Calculated properties

LiNi2Al (space group Fm-3m) was studied in r2SCAN, where its volume equals 11 Å3/atom. Cr8Al3B6 (space group Cmmm) was studied in r2SCAN, where its volume equals 10 Å3/atom. Within HSE06, GaSbO4 (space group Cmmm) is found to have a calculated Eg (direct) of 3.05 eV. Within r2SCAN, K2HgTiO4 (space group Amm2) is found to have an ε∞ of 4.21, a wavenumber of the lowest optical phonon at the Γ point of 89 cm⁻¹, a highest zone-centre vibrational frequency including the LO shift of 777 cm⁻¹ and a mean wavenumber of the polar vibrational modes of 219 cm⁻¹. RbSnAs (space group P63mc) was studied in r2SCAN, where its E_f equals -0.5 eV/atom. TaPtSi (space group Pnma) was studied in r2SCAN, where its calculated band-gap energy equals 0.0 eV. WOBr4 (space group I4) was studied in r2SCAN+rVV10 with independent particles and r2SCAN+rVV10's gap, where its electronic contribution to the relative permittivity at the independent-particle level equals 8.06 and its difference in optical absorption threshold between polarizations equals 0.41 eV. Within r2SCAN, Pt2InSb (space group Pmma) is found to have a net magnetic moment μ of 0.0 μB per atom. GaAlBr2Cl2 (space group Fmm2) was studied in r2SCAN+D4, where its net magnetic moment μ equals 0.0 μB per atom. Within HSE06, Cs2KSbF6 (space group R3) is found to have a calculated Eg (direct) of 5.86 eV. NaTlSe2 (space group I41/amd) was studied in r2SCAN, of the electrons alone, where its real part of the refractive index equals 3.126 and its double refraction equals 0.070. Within r2SCAN, Cu2ScIrS4 (space group Pm) is found to have a calculated band-gap energy of 0.7 eV. ZnPt(CN)4 (space group P42/mcm) was studied in r2SCAN+rVV10, where its E_f equals 0.1 eV/atom. NbNBr2 (space group Imm2) was studied in r2SCAN+rVV10, where its E_f equals -0.8 eV/atom. SrSmO(BO3) (space group R32) was studied in r2SCAN (remark: 4f levels left out), where its calculated Eg (direct) equals 4.14 eV. BiAlTeO6 (space group P-31c) (temperature: 300, carriers: holes, doping: 19) was studied in r2SCAN, where its ε∞ used in AMSET equals 4.4, its static dielectric constant used in AMSET equals 22.6, its effective polar optical phonon energy ħω_po equals 48 meV and its longitudinal elastic modulus (AMSET input) equals 259 GPa. Within r2SCAN+rVV10 with independent particles and HSE06's gap, at 589 nm, Cs3Sb2Br9 (space group P-3m1) is found to have a refractive-index anisotropy Δn at 589 nm (when below the direct energy gap) of 0.019 and an index of refraction at λ = 589 nm (if hν is below the direct bandgap) of 2.44. Within r2SCAN+rVV10, Tl3I2Br (space group Cmmm) is found to have an E_f of -0.8 eV/atom. HfI (space group P4/nmm) was studied in rev-vdW-DF2, where its volume equals 30 Å3/atom. Within HSE06, LaAgSe2 (space group P-421m) is found to have a calculated Eg (direct) of 1.90 eV. Sr6ZnH12Br2 (space group P-3) was studied in r2SCAN, where its net magnetic moment μ equals 0.0 μB per atom. Within r2SCAN+rVV10, PrPdIn (space group P-62m) is found to have an E_f of -0.9 eV/atom. Within HSE06, NaBiNb2O7 (space group P212121) is found to have a calculated Eg (direct) of 4.11 eV, a calculated band gap including spin-orbit coupling of 3.98 eV, a ρ of 5.46 g/cm³ and an energy above the lowest-energy combination of other phases of 31 meV per atom. YHfN2 (space group R-3m) was studied in r2SCAN, where its ρ equals 9.52 g/cm³, its energy above the lowest-energy combination of other phases equals -17 meV per atom, its cohesive energy Ec equals 6.99 eV/atom and its density of states at the Fermi level equals 0.21 per eV per atom.